Simulation summary

AsCsMg2NaSb in Imm2
functional: r²SCAN+rVV10
remark: doubtful: it includes the strain energy of another functional's geometry
energy of mixing ΔE_mix (reference states: CsNaMg2Sb2 and CsNaMg2As2, both in space group P4mm): 7.517 meV/atom

Cs2Na2Mg4Sb3As in I4mm
functional: r²SCAN+rVV10
remark: doubtful: it includes the strain energy of another functional's geometry
energy of mixing ΔE_mix (reference states: CsNaMg2Sb2 and CsNaMg2As2, both in space group P4mm): 16.39 meV/atom